Calculated properties

According to optPBE-vdW, trigonal BaRhPO6 (P312) has a minimum optical phonon frequency ω_min at the Γ point (imaginary modes negative) of 92.55 cm⁻¹.

According to vdW-DF-cx, tetragonal AgCu2SbTe4 (I-42m) has an electronic DOS in a window of about ±0.2 eV centered on the Fermi energy of 0.239 states/eV per atom.

According to CHGNet 0.3.0 (machine-learned potential), trigonal Zn2Cd4SeTe5 (P3m1) (remark: without LO-TO splitting) has a highest optical phonon frequency at Γ of 151 cm⁻¹.

According to AM05, cubic TiPdNiSi (F-43m) has a V/N of 13.1 Å^3/atom.